Fe$_2$Ru$_4$Y$_3$ (space group P-1), neutral Fe vacancy, Fe-rich conditions
functional: r2SCAN+rVV10
ΔE$_f$: 1.9 eV

InO$_6$ReSr$_2$ (space group P2$_1$/c), neutral O vacancy, O-rich conditions
functional: r²SCAN
ΔE$_f$: 4.6 eV

olivine-type Ca$_2$GeO$_4$, neutral O vacancy, O-rich conditions
functional: r²SCAN
ΔE$_f$: 4.4 eV

ordered Mg$_{0.5}$Zn$_{0.5}$Se (space group I-42d), neutral Se vacancy, Se-rich conditions
functional: HSE
ΔE$_f$: 4.1 eV

B$_2$BeNa$_2$O$_5$ (space group C2/c), neutral Be vacancy, Be-rich conditions
functional: r²SCAN
ΔE$_f$: 8.9 eV

Cd3InSbTe3 (space group R3m), neutral Te vacancy, Te-rich
functional: r2SCAN+rVV10
ΔE$_f$: 2.6 eV

BaPd$_3$Zn$_2$ (space group P6/mmm), neutral Zn vacancy, Zn-rich conditions
functional: r²SCAN
ΔE$_f$: 1.4 eV

Ba$_3$Ir$_2$NiO$_9$ (space group P6$_3$/mmc), neutral O vacancy, O-rich conditions
functional: r²SCAN
ΔE$_f$: 2.8 eV

CuGd$_2$RbSe$_4$ (space group Cmcm), neutral Se vacancy, Se-rich conditions
functional: r2SCAN+rVV10
ΔE$_f$: 3.7 eV

anti-NiAs-type NNb, neutral N vacancy, N-rich conditions
functional: r²SCAN
ΔE$_f$: 3.2 eV

BaDy2O4 (space group Pnma), neutral O vacancy, O-rich
functional: r²SCAN
ΔE$_f$: 7.1 eV

Cu$_3$Li$_4$Mn$_3$O$_{16}$Sb$_2$ (space group Cm), neutral O vacancy, O-rich conditions
functional: r²SCAN
ΔE$_f$: 2.2 eV